Within HSE06+BSE, rhombohedral CaCl₆GeNa₂ (space group R3, no. 146) is found to have an EB of the lowest-lying direct exciton of 0.881 eV, an energy of the first bright exciton of 4.241 eV and a 589 nm refractive index with excitonic contributions included of 2.006.